Simulation summary

1. Ca2InIrO6 [P21/c, no. 14]: DFT (r2SCAN) field gradient Vzz (Ir) 25.1 ×10²¹ V/m², field gradient's asymmetry (Ir) 0.33, quadrupole coupling size (Ir) 496 MHz, highest NQR line (Ir) 252 MHz
2. Ba2PdPt3 [R-3m, no. 166]: DFT (r2SCAN) field gradient Vzz (Pt) -30.5 ×10²¹ V/m², field gradient's asymmetry (Pt) 0.02
3. CuAuBi [P-3m1]: r²SCAN+rVV10 field gradient Vzz (Au) -8.83 ×10²¹ V/m², field gradient's asymmetry (Au) 0.00
4. C7H5ClO2Os [P21/c, no. 14]: r²SCAN+rVV10 field gradient Vzz (Os) 24.4 ×10²¹ V/m², field gradient's asymmetry (Os) 0.94, quadrupole coupling size (Os) 507 MHz, highest NQR line (Os) 289 MHz
5. TaPt9Zn2 [P4/mmm, no. 123]: DFT (r2SCAN) field gradient Vzz (Ta) -2.68 ×10²¹ V/m², quadrupole coupling size (Ta) 205 MHz, highest NQR line (Ta) 44.0 MHz
6. Li2CrTiSe4 [P2/m, no. 10]: DFT (r2SCAN) field gradient Vzz (Cr) 0.71 ×10²¹ V/m², field gradient's asymmetry (Cr) 0.27, quadrupole coupling size (Cr) 2.56 MHz, highest NQR line (Cr) 1.30 MHz, field gradient Vzz (Ti) 4.06 ×10²¹ V/m², field gradient's asymmetry (Ti) 0.11
7. NiPtCuGa [Pmmm, no. 47]: DFT (r2SCAN) field gradient Vzz (Pt) -19.6 ×10²¹ V/m², field gradient's asymmetry (Pt) 0.48
8. Nb3Fe8Ir [P3m1, no. 156]: DFT (r2SCAN) field gradient Vzz (Ir) -1.71 ×10²¹ V/m², field gradient's asymmetry (Ir) 0.00, quadrupole coupling size (Ir) 33.7 MHz, highest NQR line (Ir) 16.9 MHz
9. Pd4Ag4Au [I4/mmm, no. 139]: DFT (r2SCAN) field gradient Vzz (Au) 6.26 ×10²¹ V/m², field gradient's asymmetry (Au) 0.00, quadrupole coupling size (Au) 82.8 MHz, highest NQR line (Au) 41.4 MHz
10. Y4Pt2Zn [R-3m]: DFT (r2SCAN) field gradient Vzz (Pt) -0.43 ×10²¹ V/m², field gradient's asymmetry (Pt) 0.00
11. LaHfIr2Al [I-4m2, no. 119]: DFT (r2SCAN) field gradient Vzz (Hf) 13.2 ×10²¹ V/m²
12. Ag2HgGeTe4 [I-42m, no. 121]: r²SCAN+rVV10 field gradient Vzz (Hg) 9.16 ×10²¹ V/m², field gradient's asymmetry (Hg) 0.00, quadrupole coupling size (Hg) 85.8 MHz, highest NQR line (Hg) 42.9 MHz
13. Y3RhPt2Zn2Sn [Amm2, no. 38]: DFT (r2SCAN) field gradient Vzz (Sn) -2.23 ×10²¹ V/m²
14. Hf2Au2Al [Cmmm]: DFT (r2SCAN) field gradient Vzz (Hf) -7.35 ×10²¹ V/m², field gradient's asymmetry (Hf) 0.39, quadrupole coupling size (Hf) 599 MHz, highest NQR line (Hf) 126 MHz, field gradient Vzz (Au) 36.6 ×10²¹ V/m², field gradient's asymmetry (Au) 0.27
15. NbWIrPt [Pmmm, no. 47]: DFT (r2SCAN) field gradient Vzz (Nb) 2.00 ×10²¹ V/m², field gradient Vzz (W) 5.48 ×10²¹ V/m², field gradient's asymmetry (W) 0.77
16. SrPtSi2 [R-3m, no. 166]: DFT (r2SCAN) field gradient Vzz (Si) -0.06 ×10²¹ V/m²
17. Ca3La2Au2 [C2/m, no. 12]: DFT (r2SCAN) field gradient Vzz (La) 5.87 ×10²¹ V/m², field gradient Vzz (Au) 19.7 ×10²¹ V/m², field gradient's asymmetry (Au) 0.82
18. Sr6NiGa [Amm2, no. 38]: DFT (r2SCAN) field gradient Vzz (Ni) 3.52 ×10²¹ V/m², field gradient's asymmetry (Ni) 0.07, quadrupole coupling size (Ni) 13.8 MHz, highest NQR line (Ni) 6.89 MHz, field gradient Vzz (Ga) -6.88 ×10²¹ V/m², field gradient's asymmetry (Ga) 0.53
19. CaRhIr2B2 [Cmmm, no. 65]: DFT (r2SCAN) field gradient Vzz (Ir) 7.93 ×10²¹ V/m², field gradient's asymmetry (Ir) 0.89, quadrupole coupling size (Ir) 157 MHz, highest NQR line (Ir) 88.0 MHz, field gradient's asymmetry (B) 0.33
20. C8H24AuIP2 [Cmcm]: r²SCAN+rVV10 field gradient Vzz (Au) 73.1 ×10²¹ V/m², field gradient's asymmetry (Au) 0.06, quadrupole coupling size (Au) 967 MHz, highest NQR line (Au) 484 MHz
21. VRhPtZn [P4mm, no. 99]: DFT (r2SCAN) field gradient Vzz (Pt) 9.40 ×10²¹ V/m², field gradient's asymmetry (Pt) 0.00
22. Mn2RhIr [I4/mmm, no. 139]: DFT (r2SCAN) field gradient Vzz (Ir) 8.75 ×10²¹ V/m², field gradient's asymmetry (Ir) 0.00, quadrupole coupling size (Ir) 173 MHz, highest NQR line (Ir) 86.3 MHz
23. BaYAuTe3 [P21/m, no. 11]: r²SCAN+rVV10 field gradient Vzz (Au) 3.43 ×10²¹ V/m², field gradient's asymmetry (Au) 0.74, quadrupole coupling size (Au) 45.4 MHz, highest NQR line (Au) 24.7 MHz
24. La2Co3IrAs4 [P-4m2]: DFT (r2SCAN) field gradient Vzz (Ir) -4.10 ×10²¹ V/m², field gradient's asymmetry (Ir) 0.00